DFT results

Compound & Case & Functional & Remark & d(Si–Si) at the TS (bond formed) [Å] & Transition-state interatomic distance of the H–Si bond made in the reaction [Å] & d(Si–H) at the TS (bond cleaved) [Å] & Lower bound on ν$_{imag}$ at the transition state [cm⁻¹] \\
\hline
clean vicinal Si(001)-2×1 with rebonded SB steps & reaction SiH3CH3(g) → SiH2CH3* + H* (dissociative adsorption) at the two atoms of the upper terrace's last dimer (bare Si and bare Si), cell cross-section 4.73 nm² parallel to the surface & r²SCAN+rVV10 & the steps were kept buckled, though a level form with spins is lower in some methods & 2.88 & 1.60 & 1.72 & 141 \\